Calculated properties

clean Si(001)-(2×1), reaction C2H4(g) → C2H4* (addition to dangling bonds; one C atom bonds to each site) at neighbouring atoms of two dimers in one row (bare Ge and bare Ge), lateral cell area of 2.36 nm² / r2SCAN+rVV10 (remark: a state with two lone dangling bonds may have a lower, spin-polarized form) / d(C–Ge) in the product (shorter of the two new bonds) 2.03 Å / product C–Ge distance for the longer of the two bonds formed in the reaction 2.04 Å